Calculated properties

The neutral C vacancy (VC) (next to 3 Si and 1 Ti) in hexagonal TiSiC<sub>2</sub> (#186) (32-atom supercell) was studied in revPBE (remark: doubtful: the moment doesn't fit the electron count, so bands are partly filled on this k-mesh), where its total magnetic moment per cell equals 0.617 μ_B and its largest single-site spin moment (m<sub>max</sub>) equals 0.081 μ_B. Within PBE+rVV10L, the neutral Zr vacancy (VZr) (site 2 of 2) in orthorhombic Zr<sub>2</sub>GeSiO<sub>8</sub> (#35) (24-atom supercell) is found to have a total magnetic moment per cell of 3.91 μ_B and a largest single-site spin moment (m<sub>max</sub>) of 0.466 μ_B. Ga substituting for C (site 2 of 2) in GeC3O8 (C2) (1 in 6) was studied in LDA, where its total magnetic moment per cell equals 0.988 μ_B and its largest single-site spin moment (m<sub>max</sub>) equals 0.101 μ_B. Sb substituting for Te (next to 1 Cd and 3 Zn) in Cd3ZnSeTe3 (R3m) (1 in 12) was studied in HSE (remark: doubtful), where its total magnetic moment per cell equals 0.000 μ_B and its largest single-site spin moment (m<sub>max</sub>) equals 0.000 μ_B. Within r2SCAN+rVV10, Nb substituting for Ti in TiSi2O6 (C2) (1 in 4) is found to have a total magnetic moment per cell of 1 μ_B and a largest single-site spin moment (m<sub>max</sub>) of 0.774 μ_B. Within mBJ, Zn substituting for B in calcite-type AlBO3 (R-3c) (1 in 8) is found to have a total magnetic moment per cell of 1 μ_B and a largest single-site spin moment (m<sub>max</sub>) of 0.228 μ_B. Within GGA-PBEsol, substitutional Si on the B site (SiB) in orthorhombic lithium orthothioborate (Li<sub>3</sub>BS<sub>3</sub>) (#62) (substitution level 1/4) is found to have a total magnetic moment per cell of 1 μ_B and a largest single-site spin moment (m<sub>max</sub>) of 0.216 μ_B. Within GGA-PBEsol, a neutral Al vacancy (site 2 of 3) in InAl3N4 (Cm) (32-atom cell) (remark: doubtful: the moment doesn't fit the electron count, so bands are partly filled on this k-mesh) is found to have a total magnetic moment per cell of 1.724 μ_B and a largest single-site spin moment (m<sub>max</sub>) of 0.439 μ_B. Within r²SCAN, a neutral Cd-on-Ga antisite (CdGa) in spinel cadmium gallate (28-atom supercell) is found to have a total magnetic moment per cell of 1 μ_B and a largest single-site spin moment (m<sub>max</sub>) of 0.131 μ_B. Within GGA-PBE, substitutional Sb on the Sn site (SbSn) in tetragonal TiSnO<sub>4</sub> (#119) (substitution level 1/5) (remark: doubtful: the moment doesn't fit the electron count, so bands are partly filled on this k-mesh) is found to have a total magnetic moment per cell of 0.703 μ_B and a largest single-site spin moment (m<sub>max</sub>) of 0.132 μ_B. Substitutional Sb on the Te site (SbTe) (site 4 of 4) in rhombohedral ordered CdSe<sub>0.2</sub>Te<sub>0.8</sub> (#160) (8.33% Sb-doped) was studied in GGA-PBE (remark: doubtful: the moment doesn't fit the electron count, so bands are partly filled on this k-mesh), where its total magnetic moment per cell equals 0.554 μ_B and its largest single-site spin moment (m<sub>max</sub>) equals 0.083 μ_B. The neutral O vacancy (VO) in cubic Ba<sub>2</sub>ZrTiO<sub>6</sub> (#225) (30-atom supercell) was studied in r²SCAN (remark: doubtful: the moment doesn't fit the electron count, so bands are partly filled on this k-mesh), where its total magnetic moment per cell equals 1.673 μ_B and its largest single-site spin moment (m<sub>max</sub>) equals 0.501 μ_B. The neutral H interstitial (H<sub>i</sub>) in orthorhombic Pt<sub>3</sub>ZnO<sub>6</sub> (#65) (30-atom supercell) was studied in r²SCAN, where its total magnetic moment per cell equals 1 μ_B and its largest single-site spin moment (m<sub>max</sub>) equals 0.113 μ_B. Substitutional Bi on the Sn site (BiSn) in dolomite-type SrB<sub>2</sub>SnO<sub>6</sub> (#148) (substitution level 1/4) was studied in vdW-DF-cx, where its total magnetic moment per cell equals 0.998 μ_B and its largest single-site spin moment (m<sub>max</sub>) equals 0.157 μ_B. Within GGA-PBE, a neutral Li-on-Zn antisite (10-fold site) in Li2Zn2PAs (R3m) (under +1.2% of biaxial strain in the (0001) plane ({111} on the underlying cubic axes), 24-atom cell) (remark: doubtful) is found to have a total magnetic moment per cell of 0.250 μ_B and a largest single-site spin moment (m<sub>max</sub>) of 0.018 μ_B. Within AM05, the neutral Sc vacancy (VSc) in cubic scandium mononitride (32-atom supercell) (remark: doubtful: the moment doesn't fit the electron count, so bands are partly filled on this k-mesh) is found to have a total magnetic moment per cell of 0.893 μ_B and a largest single-site spin moment (m<sub>max</sub>) of 0.078 μ_B. Within LDA, the neutral F interstitial (F<sub>i</sub>) in stishovite (silicon dioxide) (24-atom supercell) is found to have a total magnetic moment per cell of 1 μ_B and a largest single-site spin moment (m<sub>max</sub>) of 0.371 μ_B. Substitutional Cl on the S site (ClS) in hexagonal ordered AlSe<sub>0.5</sub>S<sub>0.5</sub> (#187) (substitution level 1/18) was studied in PBE+D3(BJ) (remark: doubtful), where its total magnetic moment per cell equals 0.500 μ_B and its largest single-site spin moment (m<sub>max</sub>) equals 0.006 μ_B. Within LDA, a neutral Zn vacancy in MgZn3O4 (P-43m) (32-atom cell) is found to have a total magnetic moment per cell of 2 μ_B and a largest single-site spin moment (m<sub>max</sub>) of 0.299 μ_B. A neutral P interstitial (P<sub>i</sub>) in monoclinic GaAl<sub>2</sub>PAs<sub>2</sub> (#6) (24-atom supercell) was studied in vdW-DF (remark: doubtful: the moment doesn't fit the electron count, so bands are partly filled on this k-mesh), where its total magnetic moment per cell equals 0.736 μ_B and its largest single-site spin moment (m<sub>max</sub>) equals 0.202 μ_B. Within HSE, the neutral Sc vacancy (VSc) (site 3 of 3) in trigonal Sc<sub>5</sub>InN<sub>6</sub> (#164) (48-atom supercell) (remark: doubtful) is found to have a total magnetic moment per cell of 1 μ_B. Substitutional As on the Se site (AsSe) in rock-salt magnesium selenide (substitution level 1/27) was studied in GGA-PBE, where its total magnetic moment per cell equals 1 μ_B and its largest single-site spin moment (m<sub>max</sub>) equals 0.273 μ_B. Fe substituting for Mn in KLiMnO2 (C2/m) (1 in 6) was studied in AM05 (remark: doubtful: the moment doesn't fit the electron count, so bands are partly filled on this k-mesh), where its total magnetic moment per cell equals 28.73 μ_B and its largest single-site spin moment (m<sub>max</sub>) equals 4.183 μ_B. A neutral Ni-on-Mn antisite (NiMn) (site 2 of 2) in monoclinic Mn<sub>3</sub>NiF<sub>8</sub> (#10) (24-atom supercell) was studied in GGA-PBEsol (remark: doubtful), where its total magnetic moment per cell equals 9 μ_B.